{"formula": "HS–Si–Si–OCH3 dimers at −1% strain", "xc": "PBE", "energy cost of strain and steric crowding [eV per dimer]": 0.08, "E_ion [eV]": 4.20}
{"formula": "H3CO–Si(O)–O–Si–H dimers at +1% strain", "xc": "PBE", "energy cost of strain and steric crowding [eV per dimer]": 0.54}
{"formula": "HS–Si–Si(NH)–OCH3 dimers at −1% strain", "xc": "PBE", "energy cost of strain and steric crowding [eV per dimer]": 1.01, "E_ion [eV]": 3.89}
{"formula": "HO-Si-NH-Si(NH)-NH2 dimer structure at ε = −1%", "xc": "PBE", "energy cost of strain and steric crowding [eV per dimer]": 0.72, "E_ion [eV]": 3.74}